Computed values

At the r²SCAN level, Ar_i migration in wurtzite GaN (neutral charge state) (remark: this method missed its lab check) shows a migration barrier (within the (0 0 1) plane) of 1.19 eV.

According to HSE, interstitial vanadium diffusion in wurtzite AlN (2+ charge state, unpaired electrons: 3) (remark: r2SCAN's barrier changed by +0.47 eV from the smaller supercell to the larger, so it may not be converged in the cell's size) has a migration barrier (within the (0 0 1) plane) of 2.60 eV.

According to r²SCAN, La_i migration in zinc-blende GaAs (3+ charge state) has a migration barrier (in all three dimensions) of 1.29 eV.

At the RPA+ on r²SCAN's orbitals level, N_i migration in tetragonal TiSrO3 (3+ charge state) (remark: this method missed its lab check) shows a migration barrier (within the (0 0 1) plane) of 0.36 eV.

At the HSE level, In_i migration in ordered zinc-blende Si0.5Ge0.5 (1+ charge state) (remark: In r2SCAN the search met a form with two or more host atoms on other elements' sites, 1.3 eV under the path's top) shows a migration barrier (in all three dimensions) of 1.60 eV.

According to HSE, Cl migration by the vacancy mechanism in ZnSe (zinc-blende, on Se's site, paired with a vacancy of Se, charge +1) (remark: this method missed its lab check) has a migration barrier (in all three dimensions) of 2.29 eV.

At the HSE level, H_i migration in α-quartz SiO2 (1+ charge state) (remark: this method missed its lab check) shows a migration barrier (along [0 0 1]) of 0.31 eV.

At the RPA+ on HSE06's orbitals level, Pt_i migration in zinc-blende BAs (neutral charge state) (remark: r2SCAN's value in the smaller cell, where this and the later corrections are taken, differs from the larger cell's by 0.21 eV; this method missed its lab check) shows a migration barrier (in all three dimensions) of 1.02 eV.

At the HSE level, Al_i migration in polar orthorhombic HfO2 (3+ charge state) (remark: 1 of the search's elastic bands or relaxations gave no result, which could hide a lower path; this method missed its lab check) shows a migration barrier (along [0 0 1]) of 2.26 eV.

According to RPA+ on r²SCAN's orbitals, migration of the Zn_Ga–Va_Ga pair in β-Ga2O3 (4- charge state) (remark: The guest and the vacancy have formal charges of one sign, so they may repel, and be kept together only by the definition; this method missed its lab check) has a migration barrier (along [0 0 1]) of 2.12 eV.

At the RPA+ on HSE06's orbitals level, Mn migration by the interstitial mechanism in AlAs (zinc-blende, charge +2, unpaired electrons: 5) shows a migration barrier (in all three dimensions) of 0.95 eV.

According to HSE, Zr migration by the interstitial mechanism in Al2O3 (corundum, charge +2) (remark: r2SCAN's value in the smaller cell, where this and the later corrections are taken, differs from the larger cell's by 0.22 eV; this method missed its lab check) has a migration barrier (along [0 0 1]) of 2.86 eV.